Task: estimate the HSE result for Hf$_{2}$CrN (R-3m).
Answer: density of electronic states g(E) within roughly 0.2 eV on either side of the Fermi level 0.325 states/eV per atom, electron spin polarization in an energy window around E$_{F}$ 0.86 % and maximum atom-resolved spin moment 4.211 μ_B

Q: What does MS-B86bl give for Cd$_{3}$STe$_{2}$ (P-3m1)?
A: The density of electronic states g(E) within roughly 0.2 eV on either side of the Fermi level is 0.289 states/eV per atom.

Q: What does r²SCAN give for Ti$_{2}$CO (R3m)?
A: The density of electronic states g(E) within roughly 0.2 eV on either side of the Fermi level is 0.188 states/eV per atom and the average v$_{F}$ is 2.820 10⁵ m/s.

Task: estimate the GGA-PBEsol result for MgPd2Ag3 (P6/mmm).
Answer: density of electronic states g(E) within roughly 0.2 eV on either side of the Fermi level 0.294 states/eV per atom, G$_{VRH}$ 42.32 GPa, isotropic Young's modulus in the Voigt–Reuss–Hill (VRH) scheme 112.7 GPa, elastic constant C$_{11}$ 162.2 GPa, elastic constant C$_{12}$ 90.31 GPa and elastic constant C$_{13}$ 69.80 GPa